Computed values

1. YFeSbO6 (space group P312): r²SCAN+U and PBEsol+U (remark: signs depend on the cell's orientation) piezoelectric strain coefficient (d14) 2.0 pC/N, piezoelectric strain coefficient (d22) -3.4 pC/N
2. Dy₂CdGe₂ (space group P4/mbm): r²SCAN + SOC (remark: The undoped crystal's own electrons and holes change the coefficient by 10 μV/K or more up to 10²¹ per cm³ at 300 K, up to 10²¹ at 600 K and up to 10²¹ at 900 K, and the second set's often at heavier doping and lower temperature too. Those values hang on the overlap, and on giving electrons and holes the same relaxation time. r2SCAN can close a real gap. In the DFT code and without spin-orbit coupling, HSE06 gives these bands no gap) undoped Seebeck coefficient (a, 300 K) 7 μV/K, undoped Seebeck coefficient (a, 600 K) 17 μV/K, undoped Seebeck coefficient (a, 900 K) 27 μV/K, undoped Seebeck coefficient (c, 300 K) -10 μV/K, undoped Seebeck coefficient (c, 600 K) -17 μV/K, undoped Seebeck coefficient (c, 900 K) -22 μV/K
3. wurtzite CdSe (space group P63mc): r²SCAN+rVV10 (remark: without LO-TO splitting) top optical phonon 188 cm-1
4. TiSnGeO₆ (space group P-31c), at 600 K: r2SCAN lattice thermal conductivity (a) 6.9 W/(m K), lattice thermal conductivity (b) 6.9 W/(m K), lattice thermal conductivity (c) 7.5 W/(m K)